Task: estimate the DFT-HSE06 result for Ca on Hf's site next to a vacancy of O in monoclinic HfO2 [P21/c] (on the O site with 3 Hf neighbours at a mean 2.08 Å, net spin 1 μB at charge +1 and 0 μB at charge 0) (remark: one charge is never the lowest (negative U); such energies were too low in their lab check).
Answer: vertical emission energy if radiative (electron capture at charge +1) 3.76 eV